{"compound": "Si3C", "space_group": "Imm2", "method": "PBEsol", "mean density of states in a window of roughly ±0.4 eV centred on E_F [states/eV per atom]": 0.170, "Hill-averaged shear modulus G_H [GPa]": 73.12, "VRH Young's modulus [GPa]": 185.1, "mixing energy relative to Si and C in the P63/mmc structure [meV/atom]": 122.9, "Poisson's ratio (Voigt–Reuss–Hill average)": 0.266, "calculated Vickers hardness (empirical relation) [GPa]": 11.04}
{"compound": "2H-WSe₂", "space_group": "#194", "system": "neutral W vacancy defect (VW), 24-atom supercell", "method": "LDA", "remark": "doubtful: the moment doesn't fit the electron count, so bands are partly filled on this k-mesh", "net μ_spin per cell [Bohr magnetons]": 0.523, "largest local spin magnetic moment μ_spin [Bohr magnetons]": 0.061}
{"compound": "Ga₄C", "space_group": "#166", "system": "neutral Li interstitial (Liᵢ), 30-atom host supercell, Ga-rich regime", "method": "PET-MAD-S 1.6 (machine-learned potential)", "formation energy [eV]": -0.9}
{"compound": "PdNi", "space_group": "P-6m2", "system": "(11-20) surface, 6.8 Å film", "method": "PBE", "work function [eV]": 4.6}
{"compound": "Na", "space_group": "#223", "system": "(001) surface plane, 4.1 Å thick", "measured": "Na (bcc, Im-3m): mean surface energy 0.273 J/m² (polycrystal, ultrasonic measurement)", "method": "PET-OMAD-S (machine-learned potential)", "surface formation energy [J/m^2]": 0.2}
{"compound": "ZrTiW12", "space_group": "Cmmm", "method": "EAM (force field)", "bulk elastic modulus [GPa]": 264}
{"compound": "RuSc₃C₄", "space_group": "#71", "system": "(100) surface plane, 8.2 Å thick", "method": "r2SCAN+D3(BJ)-ATM", "mean density of states in a window of roughly ±0.2 eV centred on E_F [states/eV per atom]": 0.526}
{"compound": "CdMg2ZnO4", "space_group": "Pm", "method": "MACE-MPA-0 (machine-learned potential)", "bulk elastic modulus [GPa]": 101}
{"compound": "NaMgF3", "space_group": "Pnma", "system": "(100) surface, 5.5 Å film", "method": "r2SCAN", "calculated minimum direct band gap [eV]": 6.722}
{"compound": "PdRuSi₄", "space_group": "#166", "method": "r2SCAN", "mean density of states in a window of roughly ±0.4 eV centred on E_F [states/eV per atom]": 0.344}
{"compound": "VTa₂N₃", "space_group": "#143", "method": "LDA", "remark": "doubtful: it includes the strain energy of another functional's geometry", "E_f [eV atom⁻¹]": -1.5}
{"compound": "MoVB₄", "space_group": "#47", "system": "W at the vanadium position (W_{V}), 1/4 substitution", "method": "r2SCAN+SOC", "mean density of states in a window of roughly ±0.4 eV centred on E_F [states/eV per atom]": 0.445}
{"compound": "ordered Ge₀.₅Si₁.₅C₃", "space_group": "#8", "method": "PET-OMAD-S (machine-learned potential)", "bulk elastic modulus [GPa]": 180}
{"compound": "ordered Sn₀.₅Ge₀.₅", "space_group": "#164", "system": "(101̄0) surface plane, 7.4 Å film with H-terminated surfaces", "method": "PBEsol", "centre-to-centre vertical distance between the film's highest and lowest atoms other than hydrogen [Å]": 5.198, "closest contact distance among atoms other than hydrogen [Å]": 2.446}
{"compound": "Pb₄Au₃PdNa₄", "space_group": "#21", "method": "PET-OMat-S (machine-learned potential)", "Hill-averaged shear modulus G_H [GPa]": 11.50, "VRH Young's modulus [GPa]": 31.60, "highest Γ-point phonon frequency of the simulation cell [cm⁻¹]": 164.6, "mixing enthalpy with respect to Fmmm NaAuPb and Fmmm NaPdPb [meV/atom]": -3.105}
{"compound": "ordered Hf₀.₅Ti₀.₅O₂", "space_group": "#7", "measured": "Hf0.5Ti0.5O2 (orthorhombic, Pbcn): optical gap 3.42 eV (film, as deposited, indirect allowed transition, XPS Hf:Ti 0.48:0.52, optical absorption)", "method": "HSE06", "calculated widest gap in the density of states around E_F [eV]": 4.829, "calculated E_LUMO − E_HOMO [eV]": 4.829}